First-principles data

* HfNbCoSi₂ (#12), zinc substituting for silicon (Zn_Si) (next to 3 Co, 4 Hf, 1 Nb and 1 Si), 1 in 12: DFT (PBEsol) near-Fermi-level density of states (DOS, window half-width ≈ 0.4 eV) 0.621 states/eV per atom
* Ni₁₂P₅ (#2): r2SCAN meta-GGA near-Fermi-level density of states (DOS, window half-width ≈ 0.4 eV) 0.534 states/eV per atom
* Ba2GaAl4Si3 (P-4m2), neutral Ba-on-Ga antisite, 40-atom cell: r2SCAN meta-GGA near-Fermi-level density of states (DOS, window half-width ≈ 0.4 eV) 0.411 states/eV per atom
* Sc₄AuSe₃ (#13), neutral hydrogen interstitial (Hᵢ), 32-atom cell: HSE06 hybrid DFT near-Fermi-level density of states (DOS, window half-width ≈ 0.4 eV) 0.389 states/eV per atom
* WAs2 (C2/m), Br substituting for As (6-fold site), 4.17% Br: DFT (PBEsol) near-Fermi-level density of states (DOS, window half-width ≈ 0.4 eV) 0.454 states/eV per atom
* V₃Nb₂Cr₂ (#12): DFT-LDA near-Fermi-level density of states (DOS, window half-width ≈ 0.4 eV) 1.199 states/eV per atom
* CrTiTaC3 (Cm): DFT (PBEsol) near-Fermi-level density of states (DOS, window half-width ≈ 0.4 eV) 0.359 states/eV per atom, largest local spin magnetic moment μ_spin 1.023 μB
* Ga₂Al₆N₇P (#156), zinc substituting for gallium (Zn_Ga) (next to 1 N), 12.5% Zn: DFT (PBEsol) near-Fermi-level density of states (DOS, window half-width ≈ 0.4 eV) 0.058 states/eV per atom
* PtAg₃Cu₄ (#25): optB88-vdW near-Fermi-level density of states (DOS, window half-width ≈ 0.4 eV) 0.256 states/eV per atom
* Mg₃Ga (#59): HSE06 hybrid DFT (remark: doubtful) near-Fermi-level density of states (DOS, window half-width ≈ 0.4 eV) 0.341 states/eV per atom
* Ag₂In₂GaSn₃ (#21): r2SCAN meta-GGA near-Fermi-level density of states (DOS, window half-width ≈ 0.4 eV) 0.347 states/eV per atom
* Nb6MoCr (I4/mmm), Sb substituting for Cr, 1 in 4: r2SCAN+rVV10 near-Fermi-level density of states (DOS, window half-width ≈ 0.4 eV) 1.002 states/eV per atom
* PtAg2 (P2/m): MS-B86bl near-Fermi-level density of states (DOS, window half-width ≈ 0.4 eV) 0.415 states/eV per atom
* HfPd₆In (#123): r2SCAN meta-GGA (remark: doubtful: the average over energy may be far from the value at the Fermi level itself, and can even change the other way) near-Fermi-level density of states (DOS, window half-width ≈ 0.4 eV) 0.411 states/eV per atom
* Y₂BiTe (#166), iodine substituting for tellurium (I_Te), 1 in 7: HSE06 hybrid DFT near-Fermi-level density of states (DOS, window half-width ≈ 0.4 eV) 0.390 states/eV per atom
* Ti3S4Se2 (P3m1): HISS near-Fermi-level density of states (DOS, window half-width ≈ 0.4 eV) 0.067 states/eV per atom